With SCAN, we obtain for orthorhombic Ag3Sn a density of states within about 0.2 eV of the Fermi energy of 0.257 states/eV per atom.
Calculations on CrRh (space group Pmma) with PBEsol yield a density of states within about 0.2 eV of the Fermi energy of 1.008 states/eV per atom and an average vF of 3.484 10⁵ m/s.